Calculations on Co9Mo2V in #164 with GGA-PBEsol yield a vL (polycrystal) of 7.174 km s⁻¹, a S-wave velocity of the polycrystalline material of 4.074 km s⁻¹ and a θD from elastic constants of 608.5 K.
Calculations on Cd2SnSe3S in Cm with GGA-PBEsol yield a vL (polycrystal) of 2.876 km s⁻¹, a S-wave velocity of the polycrystalline material of 1.569 km s⁻¹ and a θD from elastic constants of 171.6 K.